Calculated properties

| crystal | space group | system | functional | remark | result |
|---|---|---|---|---|---|
| SnGe₆Si₉ | Pm, No. 6 | Ga incorporated on the Si sublattice (site 1 of 9), 1/18 substitution | r2SCAN+SOC | - | substitution energy E_sub 0.1 eV |
| Tl₁₆AlGa | C2/m, No. 12 | - | PET-MAD-S 1.6 (machine-learned potential) | - | V/N 29 A^3/atom |
| LaRhNiAl₂ | Cmme, No. 67 | Cu incorporated on the Rh sublattice, 1/6 substitution | PET-MAD-S 1.6 (machine-learned potential) | - | substitution energy E_sub 1.5 eV |
| AuAgIn₄ | P4/mmm, No. 123 | Li incorporated on the Ag sublattice, 1/4 substitution | r2SCAN+SOC | - | substitution energy E_sub -0.1 eV |
| Pt₂Sn | I4/mmm, No. 139 | (100) surface, 3.9 Å thick | r2SCAN+SOC | doubtful: it includes the strain energy of another functional's geometry | surface energy 1.5 J m⁻² |
| InGaSSe | - | Pb incorporated on the Ga sublattice in a sheet, 1/9 substitution | HSE06 | - | calculated maximum bandgap in the neighbourhood of the Fermi energy 0.654 eV; calculated energy separation between the highest filled and lowest empty states 0.604 eV; total magnetization of the cell 1 μB; largest local spin magnetic moment μ_spin 0.130 μB |
| AuAg₂ | Immm, No. 71 | Cd incorporated on the Au sublattice, 1/9 substitution | r2SCAN | - | cell length a 2.876 Å; lattice parameter b 4.180 Å; unit-cell parameter c 8.702 Å; mean distance between the dopant and its 12 nearest neighbours 2.917 Å; relative variation of the volume per atom 0.621 % |
| PtSe2 | R-3m | sheet, 1 layer | v2-sregTM | - | CBM depth below vacuum 4.4 eV |
| TaTe₅ | Cmcm, No. 63 | - | v2-sregTM | - | calculated band gap 0.0 eV |
| B-vanadium pentoxide | C2/c, No. 15 | C incorporated on the O sublattice (site 1 of 3), 10% C substitution | PBEsol+U | - | calculated energy separation between the highest filled and lowest empty states 0.167 eV |
| B2 WMo | Pm3̄m, No. 221 | Ta incorporated on the W sublattice, 1/16 substitution | TM | - | density of states within about 0.4 eV of the Fermi energy 0.512 states/eV per atom |
| HfTiNbTe₆ | Cm, No. 8 | - | r2SCAN+rVV10 | - | E_form -0.7 eV atom⁻¹ |